{"formula": "CH3CH2CH3 on the θ-CuAl2(101) surface terminated by Al and Cu", "xc": "detailed balance with unit sticking on rev-vdW-DF2", "remark": "this method missed its lab check on binding energies", "log10 of the desorption rate constant in s⁻¹ at 200 °C": 12.4, "log10 of the desorption rate constant in s⁻¹ at 300 °C": 12.7, "log10 of the desorption rate constant in s⁻¹ at 400 °C": 12.9}
{"formula": "β-Si3N4 (0001) with surface densities of 6.0 nm⁻² for NH2 and 6.0 nm⁻² for NH", "case": "N atom (in C8H20N3W; bonded to C and W; one of 2 alike) of the adsorbed product of the step N-W(NtBu)2(NMe2)* + NH3 → N-W(NtBu)2(NH2)* + HNMe2 (earlier: W(NtBu)2(NMe2)2 binds at N-H and loses NMe2 as HNMe2), at a coverage of 0.67/nm²", "xc": "r²SCAN on r²SCAN+rVV10 geometries", "remark": "the product may have lower forms", "ground-state Bader charge of N [e]": -1.24, "Q_Bader of N (final state, incl. core-hole charge) [e]": -1.13, "Bader electrons gained by the adsorbate upon core-hole creation (overestimates the charge transfer)": 0.21, "range of initial-state N 1s core-level shifts among like atoms (max − min) [eV]": 0.19}
{"formula": "amorphous indium-zinc oxide (1:1 In:Zn)", "case": "metal with a share of the trapped electrons at an O vacancy holding one H (charge -1; with two electrons trapped on metals)", "xc": "HSE06 ΔSCF on r²SCAN geometries", "remark": "not checked against measurements; a learned potential made the glass; without the cell's charged background, about 0.2 eV higher per unit of positive charge; most sites may ionize in a larger cell; some sites aren't minima in HSE06; most sites are probably less stable than at charge +1", "mean In 3d core-level binding-energy shift over 20 In sites (relative to the In mean in the defect-free film) [eV]": -0.51, "lower end of the range of In 3d binding-energy shifts ΔE_b at 20 In sites (zero at the In mean of the film without defects) [eV]": -0.95, "In 3d binding energy minus its mean over In atoms in the defect-free film, highest of 20 sites where the atom in question is In [eV]": -0.03, "In 3d XPS binding-energy shift from the element's average in the defect-free film (mean over the 10 sites 4-fold coordinated by O) [eV]": -0.50, "In 3d XPS binding-energy shift from the element's average in the defect-free film (mean over the 4 sites 5-fold coordinated by O) [eV]": -0.58}
{"formula": "monoclinic HfO2", "sg": "P21/c", "case": "Ca on Hf's site next to Nb on Hf's site, in its lowest form at each charge", "xc": "r²SCAN", "remark": "not checked against measurements", "relaxation volume for q = -2, E_F at the VBM [Å³]": 8.0, "relaxation volume in charge state -2 with the Fermi level at the conduction band minimum [Å³]": 6.3}
{"formula": "WC", "sg": "P-6m2", "case": "randomly placed Ru atoms on W sites, 11.8 per 100 lattice sites, or 24% of the W sites", "xc": "GGA-PBEsol", "shortest Ru–Ru distance [Å]": 2.76, "minimum Ru–W nearest-neighbor distance [Å]": 2.78, "minimum Ru–C nearest-neighbor distance [Å]": 2.13, "shortest W–W distance [Å]": 2.79, "minimum W–C nearest-neighbor distance [Å]": 2.13, "shortest C–C distance [Å]": 2.76}
{"formula": "diffusion of the pair of substitutional W and a vacancy on Si sites along the (113) twin boundary in C54 TiSi2", "case": "a < b < c", "xc": "RPBE", "remark": "not checked against measurements; a lower path may exist", "E_m along [1-10] [eV]": 0.96, "lowest-direction migration energy relative to bulk [eV]": 0.06, "migration barrier in the easiest direction minus the bulk's, plus the segregation energy [eV]": -2.73}
{"formula": "Ca-Si co-doped wurtzite GaN with 8.33% Ca and 8.33% Si on the cation sites", "case": "-2% biaxially strained (0001) film, disorder represented by a single Ga40Ca4Si4N48 SQS, concerted polarization flip through the flat-layered hexagonal structure", "xc": "GGA-PBEsol", "remark": "not checked against measurements", "polarization switching barrier [meV per formula unit]": 595.8, "total energy change on polarization reversal with the dopant configuration frozen [meV per formula unit]": -0.2, "switched charge density along c divided by two (P_s) [μC/cm²]": 140.2}
{"formula": "sinoite (disilicon dinitride oxide)", "case": "F-for-O substitution (FO), spin state with total moment 1 μB for defect charge 0 and 0 μB for defect charge -1, metastable form of the defect at charge 0", "xc": "r²SCAN", "remark": "one charge is never the lowest (negative U); it has rearranged away from the named sites; such values missed their lab check", "ΔE_rel at q = 0, initial geometry q = -1 [eV]": 1.81, "ΔE_rel at q = -1, initial geometry q = 0 [eV]": 3.21}
{"formula": "6L WSe2 with AbA/CaC/BcB/CaC/AbA/BcB stacking", "case": "stacking written from the bottom layer up, anion sites capitalized", "xc": "r²SCAN+rVV10", "remark": "not checked against measurements", "VBM at Γ relative to the vacuum level above [eV]": -5.136, "proportion of the valence-band-edge state localised in layer 1 from the bottom [%]": 1, "proportion of the valence-band-edge state localised in layer 2 from the bottom [%]": 5, "proportion of the valence-band-edge state localised in layer 3 from the bottom [%]": 12, "proportion of the valence-band-edge state localised in layer 4 from the bottom [%]": 29, "proportion of the valence-band-edge state localised in layer 5 from the bottom [%]": 39}
{"formula": "an N dangling bond (backed by three Ga) with added F near the interface of Al2O3 on Al0.25Ga0.75N(0001)", "case": "1.2 Å into the Al0.25Ga0.75N from interface 2, the N face, (000-1), of Al0.25Ga0.75N against Al2O3", "xc": "HSE", "remark": "one site in one model; the site was built around H, so may be tight; a lower structure may be missing; not checked against measurements", "detachment energy of fluorine as a free atom, with the charge state staying at 0 [eV]": 2.61, "fluorine binding energy referenced to the free atom (Fermi energy at the Al0.25Ga0.75N valence-band maximum, positive if favourable) [eV]": 2.61}
{"formula": "Si(100)-(2×1), with one NH2 and one H on each dimer, and every NH2 on the same side of the row", "case": "O atom (in CH2O2; bonded to C, and to Si of the surface) of reacted HCOOH (inserted into a surface Si-Si bond), coverage 0.85 per nm²", "xc": "PBEsol ΔSCF on r²SCAN+rVV10 geometries", "remark": "not checked against measurements; other products may be lower", "O 1s binding energy shift relative to O bonded to C in gas-phase HCOOH [eV]": -2.98}
{"formula": "pristine In0.5Ga0.5As(110)", "case": "etch step NF3(g) → F (on 1 In) + NF2 (on 1 As) (NF3 breaking its N-F bond), 1.46 nm² surface cell", "xc": "HSE06-D3(BJ)//r²SCAN+rVV10", "remark": "its k-points omit Γ, so the gap may be too wide; the alloy is an ordered stand-in", "calculated HOMO–LUMO gap of the thin slab before the step, including surface states [eV]": 1.97, "E_HOMO − E_vac of the slab before reaction [eV]": -5.54, "LUMO level of the slab before the etch step (E_vac = 0) [eV]": -3.56, "calculated band gap of the thin slab at the transition state, including surface states [eV]": 1.41, "calculated post-reaction thin-slab bandgap (products adsorbed, surface states included) [eV]": 1.97}
{"formula": "aluminum nitride (AlN)", "case": "N–N complex (N_i–N_i), charge -1, spin 1/2, about C1 symmetry, nucleus: N with 2 N at 1.33 to 1.43 Å and 2 Al at 1.80 to 2.04 Å, part of the defect, 1.33 Å from the atom with the most spin", "xc": "DD-PBE0 on HSE06 geometries", "¹⁴N Fermi contact hyperfine constant [MHz]": 5.68, "axial part b of the ¹⁴N hyperfine interaction (A∥ = a_iso + 2b) [MHz]": 12.5, "¹⁴N quadrupole coupling constant e²qQ/h [MHz]": 4.16, "atomic spin population (Voronoi partitioning) [electrons]": 0.211}
{"formula": "a-InGaZnO4 (cooling rate 3 K/ps)", "case": "Ga atom (bonded to 4 O; 3.06 Å from the defect) at an O vacancy with one H 2.2 Å away (charge -1; as H on metal; the missing O was bonded to 2 Ga and 1 Zn; the metals nearest to the vacant site are Ga at 1.6 Å, Ga at 1.6 Å, Zn at 2.1 Å, Ga at 3.2 Å and Zn at 3.4 Å)", "xc": "LAK on r²SCAN geometries", "remark": "such values missed their lab check; a learned potential made the glass; metals trap two of the electrons, and in HSE06 such forms are almost never as stable as charge +1; the sign means little, as η is near 1", "quadrupole interaction constant C_Q of the ⁷¹Ga nucleus [MHz]": -14.6}
{"formula": "InN (11-20) surface, otherwise clean", "case": "reaction H2O(g) + CH3* → OH* + CH4(g) (exchange with a surface group; the molecule's H atom bonds to the surface group's C atom, and the rest of the molecule stays on the surface) at a surface In atom, H adsorbed on a neighbouring N atom, 1.40 nm² slab cell", "xc": "HSE06-D3(BJ)//r²SCAN+rVV10", "remark": "not checked against measurements", "activation energy with respect to the adsorbed reactant [eV]": 1.32, "transition-state energy relative to the separated reactants [eV]": -0.01}
{"formula": "pristine (111) facet of Rh", "case": "ordered monolayer of the thiol C11H24OS (R-SH → RS* + ½ H2, R = 11-hydroxyundecyl), 4.02 molecules/nm², 1 per cell", "xc": "optB88-vdW on rev-vdW-DF2 geometries", "remark": "not checked against measurements; noisy by about 0.05 eV", "substrate workfunction (WF) before SAM deposition [eV]": 5.46}